Simulation summary

[r2SCAN+rVV10] Ca₃H₂I₄ in I4/mmm, no. 139, at p = 1.5 GPa: volume per atom = 35 Å³/atom
[DFT-PBE] Pb₅Hf₄ZrO₁₅ in Cmm2, no. 35: volume per atom = 15 Å³/atom
[PET-MAD-S 1.6+D3(BJ) (machine-learned potential)] In₃Al₄P₅As₂ in Cm, no. 8: volume per atom = 23 Å³/atom
[DFT-r2SCAN] Zr3TiO6Se2 in Pm, at 3 GPa: volume per atom = 15 Å³/atom
[CHGNet 0.3.0 (machine-learned potential)] YFeCu in Imma, no. 74, under biaxial strain of +1% in the (001) plane: volume per atom = 17 Å³/atom
[PET-OMat-S (machine-learned potential)] FePt2Ni3 in P4/mmm: volume per atom = 13 Å³/atom
[DFT-PBE] Sn₂CGe in Pmm2, no. 25: volume per atom = 23 Å³/atom
[PET-OMat-S (machine-learned potential)] CeAlSn in I4₁md, no. 109, under biaxial strain of -2.4% in the (001) plane: volume per atom = 25 Å³/atom